Calculations on orthorhombic Zn$_2$Cd$_2$Pd$_2$TiHf (Pmm2) (SL with (m, n) = (2, 2)) with GGA-PBEsol yield a volumetric mass density of 9.928 g/cm³, a nearest-neighbor distance averaged over all atoms of 2.735 Å, a lattice parameter a of 3.124 Å, a lattice constant b of 4.630 Å, a lattice constant c of 18.38 Å and an average distance between Ti and its 12 nearest neighbours of 2.869 Å.
With optB88-vdW, we obtain for MoSeTe (P-6m2) an electron band mass of 0.75 m_0.
Calculations on a two-dimensional crystal of manganese bismuth telluride (MnBi$_2$Te$_4$) (bilayer, parallel stacking, Te over Te) with PBE+rVV10L+U yield an EA of 4.03 eV.
Calculations on monoclinic CdPb$_3$Te$_2$Se$_2$ (P2$_1$/m) (SL with (m, n) = (2, 2)) with MACE-MPA-0 (machine-learned potential) yield an enthalpy of formation of -0.46 eV atom⁻¹.